amorphous In-Ga-Zn oxide (In:Ga:Zn = 5:1:3), In atom (bonded to 6 O at 2.04 to 2.41 Å) (the lower in coupling of 2 such), defect-free, quenched sample 4; HSE06 on r2SCAN geometries (remark: such values missed their lab check, which had only other elements; a learned potential made the glass); C_Q(¹¹⁵In): -372 MHz
silicon-I, B_Si-Coᵢ complex, charge 0, spin 1, about C3v symmetry, nucleus: Si with 4 Si at 2.36 to 2.39 Å and 1 Co at 2.79 Å, 2.79 Å from the atom with the most spin, mean of 3 alike; HSE06 (remark: the isotropic part lacks core polarization); smallest-magnitude principal value of the ²⁹Si hyperfine tensor: -10.5 MHz; middle principal silicon-29 HFC value by magnitude: -11.4 MHz; ²⁹Si HF tensor principal value Aii (largest in magnitude): -13.6 MHz
gas-phase dissociative ionization e⁻ + Hacac → CH3CCHC(O)CH3 + OH⁺ + 2 e⁻, parent molecule: acetylacetone (enol); CCSD(T)//ωB97X-D3(BJ); thermodynamic threshold (T = 0 K): 18.01 eV
gaseous SbO2(OH)⁺, doublet, cation of: hydroxodioxoantimony; ωB97X-D3(BJ); zero-point energy correction: 0.488 eV; lowest harmonic wavenumber ν̃_min: 147 cm^-1; highest vibrational frequency in the harmonic approximation: 3735 cm^-1